Relaxed structures from a DFT study of Se on P's site at the In core of the 30° Shockley partial in InP (F-43m)

They can include metastable forms and reference structures, such as a clean host or a free molecule. Learned potentials proposed many of the starting structures, and made any amorphous part.

The defect in the dipole's cell (In288P287Se, charge +1), relaxed in r2SCAN:
576
Lattice="22.3452 -20.4671 0.9988 21.172 20.4671 -0.9253 0 0 16.707" pbc="T T T"
P 13.006 9.789 -0.407
In 27.547 7.226 -0.254
P 27.512 9.78 -0.256
In 15.435 10.627 -0.282
In 29.909 10.64 -0.339
P 15.468 13.193 -0.258
P 17.893 6.39 -0.231
P 25.143 6.375 -0.193
In 20.312 7.228 -0.194
P 20.284 9.783 -0.212
In 22.697 10.63 -0.206
P 22.7 13.186 -0.169
In 17.894 14.039 -0.175
In 25.106 14.037 -0.202
In 25.212 3.82 -0.129
P 17.964 16.6 -0.079
P 25.132 16.592 -0.12
In 20.393 17.469 -0.062
In 15.858 0.444 0.034
In 22.941 0.417 0.033
P 13.522 -0.479 0.139
In 27.981 -2.993 0.246
In 13.548 -3.034 0.292
P 30.53 -7.227 0.391
P 32.984 -3.734 0.372
In 11.176 -6.567 0.482
In 32.948 -6.325 0.485
P 11.227 -4.051 0.493
P 8.738 -7.285 0.62
In 6.349 -3.003 0.734
In 35.446 -2.988 0.828
P 6.397 -0.44 0.867
In 33.597 0.668 0.907
In 4.066 0.473 0.985
P 42.978 -0.44 1.104
In 40.593 0.43 1.19
P 4.409 3.007 1.241
P 35.817 -0.483 1.325
In 6.862 3.835 1.302
P 6.922 6.391 1.419
In 35.95 3.925 1.5
P 35.981 6.463 1.548
P 9.976 -0.637 1.628
In 9.36 7.204 1.616
P 11.892 2.923 1.716
P 33.572 3.107 1.687
In 31.137 7.306 1.735
P 31.128 9.846 1.744
In 11.794 10.666 1.663
In 14.302 3.827 1.842
P 14.243 6.384 1.762
P 28.759 6.393 1.831
In 16.668 7.228 1.848
P 16.654 9.786 1.818
In 26.31 10.63 1.839
In 28.819 3.835 1.86
P 21.522 6.379 1.903
In 23.932 7.227 1.892
P 23.902 9.782 1.881
In 19.075 10.629 1.876
P 19.096 13.188 1.912
P 26.304 13.185 1.873
In 21.511 14.043 1.93
P 31.495 -0.368 2.036
P 19.181 2.978 1.953
P 26.426 2.973 1.964
In 21.593 3.825 1.971
P 21.572 16.601 2.02
In 23.983 17.469 1.995
P 24.169 -0.44 2.128
In 12.244 0.412 2.141
In 19.346 0.429 2.135
In 26.562 0.421 2.113
In 21.947 -16.611 2.243
P 16.945 -0.425 2.184
P 19.536 -17.476 2.289
P 22.01 -14.054 2.332
In 24.427 -13.203 2.338
In 21.996 -6.387 2.34
P 21.928 -3.833 2.265
In 17.102 -2.977 2.298
In 24.34 -2.99 2.277
In 17.215 -13.175 2.392
P 17.206 -10.626 2.423
P 24.45 -10.643 2.37
In 19.615 -9.784 2.374
In 26.871 -9.797 2.416
P 19.584 -7.231 2.357
P 26.867 -7.235 2.385
In 14.752 -6.4 2.446
P 14.708 -3.845 2.407
P 29.26 -3.814 2.356
In 31.676 -2.903 2.395
In 29.29 -6.38 2.459
In 9.963 -3.101 2.475
P 31.726 -10.686 2.561
In 12.375 -9.814 2.565
P 12.357 -7.266 2.608
P 34.162 -7.222 2.599
In 7.532 -6.433 2.714
In 36.601 -6.422 2.827
P 7.559 -3.882 2.773
In 7.826 0.432 2.799
P 36.664 -3.86 2.915
In 39.103 -2.999 3.013
P 2.993 -0.439 3.096
In 0.613 0.441 3.156
P 39.353 -0.444 3.251
In 36.986 0.474 3.377
P 8.136 2.931 3.374
P 37.119 3.022 3.568
In 10.594 3.726 3.744
P 10.584 6.31 3.727
In 34.774 7.268 3.659
In 32.36 3.918 3.771
P 32.36 6.46 3.794
In 13 7.212 3.833
P 13.005 9.787 3.771
In 29.919 10.671 3.838
P 17.886 6.377 3.949
In 27.547 7.24 3.92
P 27.522 9.795 3.918
In 15.432 10.628 3.899
P 15.462 13.191 3.924
P 15.524 2.972 3.968
P 30.006 3.004 3.972
In 17.95 3.82 4.025
In 25.213 3.831 4.04
P 25.145 6.385 3.98
In 20.305 7.224 3.985
P 20.285 9.782 3.966
In 22.7 10.634 3.972
P 22.716 13.194 4.009
In 17.886 14.037 4
In 25.125 14.053 3.976
In 30.196 0.461 4.079
P 22.813 2.973 4.066
P 17.954 16.597 4.094
P 25.192 16.615 4.057
In 20.376 17.462 4.116
P 20.577 -0.435 4.212
P 27.811 -0.434 4.2
In 15.658 0.428 4.234
In 22.968 0.422 4.202
P 23.137 -17.468 4.331
In 25.558 -16.607 4.337
In 20.718 -2.987 4.348
In 18.356 -16.602 4.394
P 25.631 -14.051 4.431
In 20.808 -13.194 4.427
P 23.215 -7.232 4.434
In 18.376 -6.392 4.448
P 18.317 -3.838 4.38
P 25.58 -3.832 4.38
In 28.001 -2.985 4.419
P 13.219 -0.434 4.367
P 18.398 -14.046 4.471
In 28.055 -13.207 4.499
P 20.819 -10.637 4.46
P 28.09 -10.644 4.516
In 16 -9.797 4.523
In 23.234 -9.79 4.455
P 15.973 -7.246 4.517
In 25.635 -6.391 4.461
P 32.969 -3.747 4.546
In 13.475 -2.984 4.473
P 13.599 -10.658 4.62
In 30.516 -9.799 4.629
P 30.527 -7.224 4.569
In 11.114 -6.356 4.669
In 32.947 -6.335 4.66
P 11.058 -3.765 4.686
P 8.73 -7.247 4.797
In 6.436 -2.997 4.904
In 35.42 -3.005 4.991
P 6.743 -0.438 4.995
In 4.3 0.431 5.136
P 42.911 -0.447 5.279
In 40.539 0.439 5.349
P 35.715 -0.455 5.398
P 4.447 2.985 5.409
In 6.886 3.819 5.46
P 6.934 6.382 5.582
In 35.99 3.917 5.693
P 35.974 6.457 5.744
In 33.555 0.677 5.846
In 9.365 7.207 5.784
In 11.794 10.672 5.839
P 11.842 2.888 5.923
P 33.565 3.158 5.886
P 14.23 6.361 5.944
In 31.143 7.285 5.89
P 31.129 9.83 5.904
In 14.274 3.796 6.032
P 28.754 6.402 6.004
In 16.657 7.216 6.025
P 16.65 9.777 5.995
In 26.307 10.624 6.014
P 19.186 2.977 6.125
P 26.411 2.971 6.134
In 21.596 3.824 6.143
In 28.794 3.85 6.059
P 21.523 6.378 6.077
In 23.933 7.225 6.069
P 23.9 9.779 6.057
In 19.071 10.627 6.052
P 19.095 13.187 6.085
P 26.299 13.177 6.055
In 21.511 14.043 6.102
P 31.375 -0.433 6.242
P 21.576 16.603 6.188
In 23.987 17.479 6.154
P 16.963 -0.435 6.28
P 24.172 -0.439 6.298
In 19.355 0.427 6.269
In 26.57 0.419 6.271
In 21.936 -16.606 6.427
P 21.929 -3.834 6.448
P 19.527 -17.472 6.474
P 22.005 -14.05 6.51
In 24.42 -13.194 6.517
P 24.447 -10.637 6.547
P 19.583 -7.232 6.54
In 21.995 -6.389 6.519
P 14.708 -3.856 6.532
P 29.253 -3.819 6.541
In 17.099 -2.987 6.454
In 24.342 -2.99 6.453
In 17.21 -13.18 6.574
P 17.203 -10.629 6.609
In 19.613 -9.786 6.554
In 26.869 -9.796 6.596
P 26.864 -7.235 6.563
In 14.756 -6.41 6.603
In 29.286 -6.385 6.641
In 31.689 -2.979 6.608
In 12.105 0.404 6.563
P 31.728 -10.685 6.734
In 12.372 -9.822 6.699
P 12.358 -7.275 6.695
P 34.159 -7.218 6.779
In 7.526 -6.446 6.906
In 9.928 -3.101 6.915
In 36.593 -6.4 6.999
P 7.529 -3.9 6.996
P 36.648 -3.837 7.092
In 39.094 -3.002 7.182
P 3.007 -0.425 7.188
In 7.687 0.449 7.227
In 0.613 0.439 7.278
P 39.326 -0.448 7.408
In 36.944 0.432 7.542
P 8.093 2.968 7.577
P 9.935 -0.628 7.741
P 37.102 2.996 7.766
In 34.758 7.296 7.848
In 10.563 3.746 7.94
P 10.576 6.325 7.905
P 13.005 9.791 7.946
In 32.349 3.933 8.03
P 32.348 6.477 7.967
In 12.997 7.217 8.009
In 29.91 10.638 8.007
P 15.555 2.977 8.142
P 29.99 3.005 8.143
P 17.895 6.388 8.125
In 27.543 7.229 8.102
P 20.285 9.782 8.143
P 27.511 9.782 8.096
In 15.433 10.634 8.072
P 15.464 13.2 8.09
P 22.803 2.967 8.243
In 17.968 3.837 8.198
In 25.205 3.821 8.22
P 25.14 6.375 8.158
In 20.313 7.227 8.162
In 22.698 10.628 8.15
P 22.701 13.185 8.186
In 17.891 14.043 8.174
In 25.107 14.035 8.153
P 25.134 16.59 8.234
In 30.158 0.464 8.328
P 17.96 16.604 8.263
In 20.388 17.471 8.288
P 20.534 -0.431 8.388
P 27.772 -0.436 8.368
In 15.859 0.444 8.388
In 22.938 0.414 8.367
P 23.142 -17.473 8.499
In 25.566 -16.611 8.497
In 20.701 -2.983 8.522
P 13.523 -0.479 8.492
In 18.329 -16.612 8.576
P 18.393 -14.056 8.65
P 25.633 -14.055 8.597
In 20.801 -13.201 8.606
P 20.817 -10.644 8.637
In 23.23 -9.796 8.634
P 23.212 -7.239 8.611
In 18.363 -6.386 8.626
In 25.629 -6.395 8.639
P 18.294 -3.83 8.557
P 25.572 -3.839 8.555
In 13.548 -3.034 8.646
In 27.988 -2.981 8.602
In 28.062 -13.221 8.666
P 28.091 -10.655 8.69
In 15.985 -9.788 8.702
P 15.954 -7.233 8.697
P 30.528 -7.229 8.748
P 13.573 -10.619 8.798
In 30.517 -9.804 8.804
In 11.176 -6.568 8.837
In 32.946 -6.325 8.843
P 11.227 -4.053 8.847
P 32.988 -3.744 8.75
P 8.738 -7.287 8.97
In 6.349 -3.003 9.089
In 35.438 -2.886 9.163
P 6.399 -0.44 9.223
In 4.069 0.472 9.342
P 42.94 -0.436 9.446
P 35.535 -0.352 9.497
In 40.54 0.422 9.508
P 4.412 3.006 9.596
In 6.864 3.835 9.656
P 6.923 6.39 9.772
In 35.87 3.888 9.861
P 35.965 6.436 9.908
P 9.978 -0.637 9.984
P 33.518 3.008 10.041
In 9.361 7.204 9.969
In 11.794 10.667 10.017
P 11.893 2.923 10.07
P 14.244 6.385 10.116
In 31.14 7.299 10.068
P 31.128 9.841 10.086
In 14.303 3.827 10.196
In 28.798 3.839 10.249
P 28.756 6.395 10.183
In 16.669 7.229 10.201
In 23.935 7.222 10.249
P 16.653 9.788 10.169
P 23.904 9.779 10.235
In 19.075 10.63 10.228
In 26.311 10.627 10.194
P 26.305 13.183 10.227
P 19.184 2.976 10.307
P 26.408 2.969 10.312
In 21.597 3.821 10.326
P 21.524 6.376 10.257
P 19.095 13.19 10.261
In 21.51 14.044 10.282
In 23.982 17.469 10.346
P 31.358 -0.405 10.39
In 26.533 0.414 10.43
P 21.57 16.603 10.37
P 16.949 -0.425 10.537
P 24.145 -0.447 10.463
In 12.246 0.412 10.495
In 19.35 0.427 10.486
P 19.524 -17.487 10.643
In 21.935 -16.618 10.597
P 21.921 -3.84 10.616
In 24.332 -2.996 10.625
P 22.002 -14.061 10.685
In 17.195 -13.19 10.745
In 24.42 -13.21 10.692
P 24.442 -10.652 10.723
In 19.606 -9.792 10.726
P 19.579 -7.238 10.709
P 26.852 -7.249 10.739
In 21.989 -6.394 10.691
P 29.23 -3.84 10.716
In 17.102 -2.979 10.651
In 31.631 -2.913 10.745
P 17.198 -10.638 10.777
In 26.862 -9.809 10.769
In 14.752 -6.402 10.8
In 29.273 -6.398 10.814
P 14.709 -3.846 10.76
In 9.964 -3.102 10.829
P 31.727 -10.686 10.914
In 12.374 -9.817 10.923
P 12.357 -7.268 10.962
P 34.16 -7.221 10.956
In 7.533 -6.436 11.066
P 7.56 -3.884 11.126
In 36.594 -6.403 11.165
P 36.659 -3.83 11.237
In 7.828 0.431 11.154
In 33.611 0.622 11.209
In 39.107 -3.005 11.359
P 2.979 -0.438 11.444
In 0.595 0.439 11.495
In 36.939 0.445 11.488
P 39.316 -0.45 11.587
P 8.137 2.931 11.729
P 37.082 2.976 11.91
In 34.766 7.258 12.017
In 10.594 3.726 12.098
In 32.354 3.962 12.082
P 10.585 6.31 12.08
P 32.338 6.496 12.148
P 13.005 9.787 12.125
In 13.001 7.212 12.186
In 15.431 10.633 12.247
In 29.92 10.667 12.184
P 15.527 2.972 12.322
P 30.006 2.979 12.32
P 17.888 6.376 12.302
P 25.15 6.379 12.336
In 20.307 7.223 12.339
In 27.553 7.234 12.279
P 20.286 9.782 12.319
P 27.524 9.791 12.274
In 22.701 10.633 12.326
P 15.458 13.2 12.263
In 17.886 14.033 12.35
In 25.125 14.053 12.329
In 30.063 0.407 12.402
P 22.816 2.97 12.423
In 17.953 3.819 12.379
In 25.218 3.823 12.403
P 22.715 13.194 12.361
P 17.957 16.594 12.44
P 25.191 16.615 12.409
P 27.691 -0.455 12.549
In 20.377 17.466 12.466
P 20.578 -0.438 12.565
In 15.663 0.427 12.588
In 22.97 0.419 12.553
P 23.133 -17.472 12.681
In 18.311 -16.619 12.733
In 25.554 -16.61 12.689
P 25.555 -3.851 12.733
P 18.315 -3.841 12.733
In 20.716 -2.99 12.7
P 13.223 -0.433 12.72
P 18.383 -14.061 12.82
P 25.628 -14.054 12.784
In 20.794 -13.207 12.778
P 20.808 -10.648 12.812
In 23.223 -9.802 12.808
P 23.201 -7.245 12.788
In 18.375 -6.395 12.801
In 25.62 -6.406 12.815
In 13.476 -2.984 12.827
In 27.97 -2.994 12.772
In 28.053 -13.211 12.852
P 28.087 -10.65 12.869
In 15.997 -9.8 12.877
P 15.972 -7.249 12.87
P 30.521 -7.232 12.923
P 32.947 -3.744 12.902
P 13.6 -10.665 12.976
In 30.515 -9.805 12.982
In 11.114 -6.356 13.022
In 32.938 -6.337 13.014
P 11.059 -3.765 13.039
P 8.731 -7.25 13.148
In 35.412 -3.1 13.34
In 6.436 -2.999 13.257
P 6.737 -0.438 13.346
In 4.293 0.43 13.484
P 42.892 -0.441 13.621
In 40.518 0.455 13.676
P 4.446 2.984 13.761
In 6.885 3.818 13.813
Se 35.787 -0.432 13.857
P 6.933 6.381 13.936
In 35.926 3.866 14.032
P 35.973 6.421 14.092
In 9.364 7.205 14.138
P 33.503 3.183 14.205
In 31.129 7.306 14.243
In 11.794 10.669 14.193
P 11.842 2.888 14.277
P 14.23 6.361 14.297
P 16.649 9.78 14.343
P 31.125 9.847 14.261
In 14.274 3.796 14.385
In 28.828 3.823 14.418
P 21.526 6.377 14.432
P 28.756 6.384 14.363
In 16.657 7.217 14.376
In 23.937 7.222 14.423
P 23.902 9.777 14.411
In 19.071 10.627 14.404
In 26.309 10.623 14.368
P 19.094 13.188 14.438
P 26.299 13.177 14.409
P 31.232 -0.458 14.517
P 19.189 2.977 14.481
P 26.426 2.973 14.499
In 21.6 3.822 14.5
In 21.51 14.045 14.453
P 21.574 16.605 14.539
In 23.986 17.48 14.506
P 16.968 -0.435 14.635
In 19.361 0.427 14.626
In 26.539 0.421 14.641
P 24.15 -0.444 14.666
P 19.513 -17.464 14.812
In 21.929 -16.609 14.773
P 21.922 -3.839 14.803
In 17.101 -2.986 14.808
In 24.333 -2.995 14.808
In 33.45 0.719 14.784
P 22 -14.054 14.86
In 17.199 -13.191 14.923
In 24.415 -13.199 14.869
P 24.441 -10.644 14.899
In 19.608 -9.792 14.907
In 26.863 -9.805 14.949
P 19.578 -7.237 14.895
P 26.852 -7.247 14.915
In 21.99 -6.394 14.873
P 14.709 -3.855 14.886
P 29.227 -3.84 14.889
In 31.642 -2.949 14.942
In 12.105 0.404 14.915
P 17.199 -10.638 14.962
P 12.359 -7.273 15.049
In 14.757 -6.408 14.956
In 29.272 -6.399 14.992
P 31.728 -10.686 15.089
In 12.373 -9.82 15.051
P 34.161 -7.219 15.13
In 7.527 -6.45 15.259
P 7.529 -3.903 15.348
In 9.928 -3.101 15.268
In 36.601 -6.422 15.354
P 36.665 -3.85 15.443
In 39.117 -3.015 15.537
P 3.001 -0.424 15.537
In 0.606 0.441 15.621
In 7.684 0.448 15.578
P 39.427 -0.47 15.783
P 8.092 2.967 15.93
P 9.934 -0.628 16.092
In 37.106 0.438 16.059
P 37.111 2.996 16.108
In 34.769 7.303 16.183
In 10.562 3.745 16.293
In 32.38 4.016 16.346
P 10.575 6.324 16.259
P 32.343 6.539 16.331
In 12.997 7.215 16.362
P 15.554 2.977 16.495
P 30.045 2.977 16.502
P 22.809 2.969 16.602
In 17.967 3.838 16.55
P 27.744 -0.448 16.743
In 30.128 0.399 16.665
P 23.139 -17.471 16.846
In 25.564 -16.611 16.847
P 20.537 -0.429 16.751
In 18.34 -16.606 16.925
P 25.632 -14.054 16.949
P 18.295 -3.828 16.912
P 25.566 -3.844 16.911
In 20.702 -2.981 16.879
P 18.396 -14.051 17
In 20.805 -13.2 16.958
In 28.062 -13.22 17.019
P 28.092 -10.654 17.044
P 20.817 -10.644 16.991
In 23.231 -9.796 16.988
P 23.211 -7.241 16.966
In 18.365 -6.384 16.98
In 25.628 -6.399 16.993
P 13.579 -10.613 17.149
In 15.989 -9.783 17.053
P 15.957 -7.229 17.051
In 30.518 -9.804 17.159
